1. monoclinic As2Te3, Al incorporated on the As sublattice, Wyckoff letter i, multiplicity 4, bonded to 6 Te, mean bond length 2.88 Å: DD-RSH-CAM nearest-neighbour Al–Te distance, charge state 0 2.71 Å, aluminum displacement from the lattice site in the 0 charge state 0.14 Å